DFT results

According to r2SCAN + T-matrix and Boltzmann transport, Cd on C's site in 4H-SiC (space group P63mc) (4H polytype, hexagonal (h) C site, neutral, 2 unpaired electrons, averaged over directions) (remark: this method missed its lab check; leaves out scattering by the defect's spin or reorientation; rough, as it's largely extrapolated to long waves) has a lattice thermal conductivity at 300 K for a defect concentration of 1 × 10²¹ cm⁻³ of 36.4 W m⁻¹ K⁻¹.